Calculated properties

SrCaCu2As2 in P-3m1; r2SCAN meta-GGA; bulk modulus: 67 GPa
Zr2Ni2Cu in Immm; r2SCAN meta-GGA; bulk modulus: 154 GPa
Ca3Ni4Ga4 in I-43m; r2SCAN meta-GGA; bulk modulus: 87 GPa
Zr5ZnBi3 in P6_3/mcm; r2SCAN meta-GGA; bulk modulus: 109 GPa
SrAg4Zn2 in I4/mmm; r2SCAN meta-GGA; bulk modulus: 73 GPa
Y2NiIrZn in Imm2; r2SCAN meta-GGA; bulk modulus: 111 GPa
RhPdP in P4/nmm; r2SCAN meta-GGA; bulk modulus: 180 GPa
AlGeO3 in P-31m; r2SCAN meta-GGA; bulk modulus: 146 GPa
YFe2Al10 in Cmcm; r2SCAN meta-GGA; bulk modulus: 102 GPa
LaCoSi in P4/nmm; r2SCAN+rVV10; bulk modulus: 58 GPa
Ni2VSe4 in C2/m; r2SCAN meta-GGA; bulk modulus: 75 GPa
AgCuHgGeS4 in I-4; r2SCAN meta-GGA; bulk modulus: 69 GPa